{"compound": "Ge₃Si₄", "space_group": "#1", "system": "point defect Vac_Si⁰ (site 2 of 8), 28-atom cell, Si-rich growth conditions", "method": "vdW-DF-C09", "remark": "doubtful: it includes the strain energy of another functional's geometry", "defect formation energy [eV]": 2.4}
{"compound": "Ti₂TaBa₃O₉", "space_group": "#164", "system": "point defect Vac_O⁰ (next to 1 Ta and 1 Ti), 30-atom simulation cell, with respect to the elemental phases", "method": "DFT (PBE)", "defect formation energy [eV]": 6.1}
{"compound": "HfZrO4", "space_group": "P-4m2", "system": "neutral Hf vacancy, under +2.4% of biaxial strain in the (001) plane, 48-atom cell, from the pure elements", "method": "LAK", "remark": "doubtful: it includes the strain energy of another functional's geometry", "defect formation energy [eV]": 16.8}
{"compound": "ScBi₂SbSe₂Te₄", "system": "point defect Vac_Te⁰ (next to 3 Bi, 2 Sb and 1 Sc) in a sheet, 20-atom simulation cell, with respect to the elemental phases", "method": "DFT (PBE)", "defect formation energy [eV]": 1.9}